Computed values

amorphous SiO2 with 4.1 OH per nm², reaction O-H* + MoO2Cl2 → O-MoO2Cl* + HCl at a full inhibitor layer of pivalic acid (bound by tBuCOOH + OH* → C5H9O2* + H2O; 2.8 per nm²), less one molecule per cell,, 1.45 nm² cell / r²SCAN+rVV10 (remark: one patch of a glass that a learned potential made; the slab has a lower form) / Bader charge on the reacting O atom in the transition state: -1.43 e / Bader charge on the reacting H atom in the transition state: 0.51 e / Bader charge on the reacting Mo atom in the transition state: 2.61 e / Bader charge on the reacting Cl atom in the transition state: -0.52 e